Computed values

Task: estimate the DFT (PBEsol) result for tetragonal Ca2CuGa3Al4 [P-4m2].
Answer: DOS within ~0.4 eV of E_F 0.275 states/eV per atom

Q: What does DFT (r2SCAN) give for rhombohedral Rb2K2BeAs2 [R-3m]?
A: The CBM effective mass is 0.29 mₑ.

Q: What does BEEF-vdW give for the (110) surface of MgRuCoSi [F-43m] (8.2 Å film)?
A: The E_vac − E_F is 4.4 eV.

Q: What does hybrid DFT (HSE06) give for monoclinic ordered Ni3Cu2Al0.5Ga0.5 [C2/m]?
A: The formation enthalpy is -0.2 eV per atom.

Task: estimate the DFT (PBEsol) result for the neutral Zn_{Mg} defect in hexagonal MgCdZnO3 [P63mc] (48-atom cell, μ_i = μ_i(pure element)).
Answer: E_form 2.4 eV

Task: estimate the DFT (r2SCAN) result for the cubic TiCrIrZn(110) surface [F-43m] (4.3 Å slab) (remark: doubtful).
Answer: net spin moment 0.9 Bohr magnetons per atom

Task: estimate the r2SCAN+SOC result for a neutral Y interstitial in Y6AlTe2 [P-62m] (27-atom cell).
Answer: DOS within ~0.4 eV of E_F 0.963 states/eV per atom

Task: estimate the DFT (r2SCAN) result for the orthorhombic TiNiAl2(001) surface [Cmcm] (12.5 Å slab).
Answer: average distance from each atom to its closest neighbor 2.413 angstrom, slab thickness between the outermost nuclei 11.83 angstrom and shortest interatomic distance d_min 2.342 angstrom

Q: What does PET-MAD-S 1.6 (machine-learned potential) give for the (11-20) surface of Zr2TaSiC4 [P3m1] (5.1 Å film)?
A: The surface formation energy is 1.9 J/m2.

Task: estimate the DFT-LDA result for the neutral O_{i} defect in trigonal Ga6As5Sb [P3m1] (36-atom cell, μ_i = μ_i(pure element)) (remark: doubtful: it includes the strain energy of another functional's geometry).
Answer: E_form -1.4 eV

Task: estimate the TASK result for the tetragonal NaLiSeO4(100) surface [I-4] (10.5 Å slab).
Answer: EA 1.7 eV

Task: estimate the DFT (PBEsol) result for the tetragonal Y4Ru3Ni(100) surface [I4/mmm] (9.5 Å slab).
Answer: surface formation energy 1.6 J/m2